First-principles data

Calculations on the reaction HfCp(NMe2)3 → C11H22HfN3* + H* (by C-H scission; HfCp(NMe2)3 = (cyclopentadienyl)tris(dimethylamido)hafnium) at a full inhibitor layer of pyrrole (bound by pyrrole → C4H4N* + ½ H2; 4.7 per nm²), less one molecule per cell, on bare W(110) (1.48 nm² cell) with optB88-vdW//r2SCAN+rVV10 (remark: not checked against measurements) yield a ΔE‡ relative to the separated reactants of -0.32 eV, an Ea from the adsorbed state of 1.00 eV and a ΔETS, inhibited minus uninhibited surface, each at its best site of 2.20 eV.

Calculations on the reaction Mo(CO)6 → Mo(CO)5* + CO at a full inhibitor layer of butyl(dimethylamino)dimethylsilane (bound by SiMe2(nBu)(NMe2) + H* → SiC6H15* + C2H7N; 2.1 per nm²) on amorphous SiO2 with 4.1 OH per nm² (1.45 nm² cell) with rev-vdW-DF2//r2SCAN+rVV10 (remark: not checked against measurements; one patch of a glass that a learned potential made; the slab has a lower form) yield a ΔE‡ relative to the separated reactants of 1.39 eV, an Ea from the adsorbed state of 1.78 eV, a ΔETS, inhibited minus uninhibited surface, each at its best site of 0.87 eV, a reaction energy from the separated reactants to the adsorbed products of 1.07 eV and a ΔE_rxn (separated reactants → separated products) of 1.08 eV.

With optB88-vdW//r2SCAN+rVV10, we obtain for the reaction SiH2(NEt2)2 → C8H21N2Si* + H* (by C-H scission; SiH2(NEt2)2 = bis(diethylamino)silane) on bare Ru(0001) (1.57 nm² cell) (remark: r2SCAN+rVV10 missed its lab check on barriers; a lower path may exist; other bonds change too) a ΔE‡ relative to the separated reactants of -2.80 eV and a highest barrier measured from an on-path minimum of 0.74 eV.

With ωB97M-V//r2SCAN+rVV10, we obtain for the reaction N-H* + Ru(tmm)(CO)3 → N-Ru(CO)3(tmm·H)* (Ru(tmm)(CO)3 = tricarbonyl(trimethylenemethane)ruthenium) at a full inhibitor layer of acetic acid (bound by AcOH + NH2* → C2H3O2* + NH3; 4.3 per nm²), less one molecule per cell, on amorphous Si3N4 with 4.3 NH2 and 4.3 NH per nm² (1.16 nm² cell) (remark: not checked against measurements; from a constrained structure, not a true saddle; its edge-sharing tetrahedra may be unusually reactive; one patch of a glass that a learned potential made; the slab has a lower form; the true top may be higher) a ΔE‡ relative to the separated reactants of 0.87 eV, an Ea from the adsorbed state of 1.59 eV and a ΔETS, inhibited minus uninhibited surface, each at its best site of 0.32 eV.

Calculations on the reaction O-H* + Hf(NMe2)4 → O-Hf(NMe2)3* + HNMe2 (Hf(NMe2)4 = tetrakis(dimethylamido)hafnium) at a full inhibitor layer of hexanethiol (bound by HexSH + OH* → C6H13S* + H2O; 4.2 per nm²) on non-crystalline HfO2 with 6.7 surface OH groups per square nanometer (1.19 nm² cell) with HSE06-D3(BJ)//r2SCAN+rVV10 (remark: not checked against measurements; a higher saddle may lie on the way; one patch of a glass that a learned potential made; the top may be a constrained point on the way into the layer) yield a ΔE‡ relative to the separated reactants of 1.96 eV and a ΔETS, inhibited minus uninhibited surface, each at its best site of 4.02 eV.

Calculations on the reaction O-H* + MoO2Br2 → O-MoO2Br* + HBr at a full inhibitor layer of (dimethylamino)trimethylsilane (bound by SiMe3(NMe2) + H* → SiC3H9* + C2H7N; 2.7 per nm²), less one molecule per cell, on non-crystalline Al2O3 with 7.2 surface OH groups per square nanometer (1.11 nm² cell) with r2SCAN+rVV10 (remark: not checked against measurements; one patch of a glass that a learned potential made; the slab has a lower form) yield a ΔE‡ relative to the separated reactants of -0.75 eV, an Ea from the adsorbed state of 0.67 eV, a ΔETS, inhibited minus uninhibited surface, each at its best site of 0.27 eV, a reaction energy from the separated reactants to the adsorbed products of -0.92 eV and a ΔE_rxn (separated reactants → separated products) of -0.50 eV.